First-principles data

Q: What does ωB97M-V//r2SCAN+rVV10 give for the reaction [C2H3O2]* + Ru(acac)2(CO)2 → [C2H3O2]Ru(acac)2(CO)* + CO (Ru(acac)2(CO)2 = bis(acetylacetonato)dicarbonylruthenium) at a full inhibitor layer of acetic acid (bound by AcOH + OH* → C2H3O2* + H2O; 3.4 per nm²), less one molecule per cell, on amorphous SiO2 film surface with an areal OH density of 4.1/nm² (1.45 nm² cell) (remark: not checked against measurements; an unconfirmed saddle; one patch of a glass that a learned potential made; the slab has a lower form)?
A: The transition-state level, with the zero of energy at the separated reactants is 1.17 eV and the activation barrier from the adsorbed state is 2.24 eV.